* V3Al in P4/mmm, (110) surface, 10.8 Å film: SOGGA electron work function 4.74 eV
* Cd2ZnTe3 in P1, Se-for-Te substitution (Se_Te) (site 6 of 6), 1 in 12: DFT-PBEsol substitution energy E_sub -0.36 eV
* BaPdInSn2 in I4mm, (100) face, 4.8 Å film: DFT-r2SCAN ⟨dNN⟩ 2.827 angstrom, distance between the top and bottom atomic planes of the slab 3.398 angstrom, separation of the closest pair of atoms 2.612 angstrom
* Be4B in P4/nmm, (100) face, 8.3 Å film: HISS density of electronic states g(E) within roughly 0.2 eV on either side of the Fermi level 0.143 states/eV per atom